An O atom (bonded to 3 In and 1 Zn; 3.64 Å from the defect) at an O vacancy (charge 0; the missing O was bonded to 2 In and 1 Zn; nearest metals In at 1.7 Å, In at 1.9 Å, Zn at 2.1 Å, In at 3.4 Å and In at 3.5 Å) in amorphous In-Ga-Zn oxide (In:Ga:Zn = 10:1:1) was studied in LAK on r2SCAN geometries (remark: such values missed their lab check; a learned potential made the glass; it may ionize in a larger cell), where its quadrupole coupling C_Q of ¹⁷O equals 1.71 MHz.
Within r2SCAN with semicore states, an O atom (bonded to 3 In at 2.06 to 2.17 Å) in amorphous In2O3 (defect-free, quenched sample 3) (remark: such values missed their lab check; a learned potential made the glass) is found to have a quadrupole coupling C_Q of ¹⁷O of 2.56 MHz.
Within LAK on r2SCAN geometries, an O atom (bonded to 1 In, 1 Ga and 1 Zn; 3.12 Å from the defect) at interstitial H (charge -1; as a hydroxyl; nearest metals Zn at 2.4 Å, Zn at 2.5 Å, Ga at 2.5 Å, Ga at 2.5 Å and In at 2.8 Å) in glassy InGaZnO4 (remark: such values missed their lab check; a learned potential made the glass; metals trap two of the electrons, and in HSE06 such forms are almost never as stable as charge +1) is found to have a quadrupole coupling C_Q of ¹⁷O of 4.90 MHz.
Within r2SCAN with semicore states, an O atom (bonded to 1 In and 2 Ga at 1.89 to 2.07 Å) in a-In–Ga–Zn–O with cation ratio In:Ga:Zn = 2:2:1 (defect-free quenched configuration #5) (remark: such values missed their lab check; a learned potential made the glass) is found to have a quadrupole coupling C_Q of ¹⁷O of 3.51 MHz.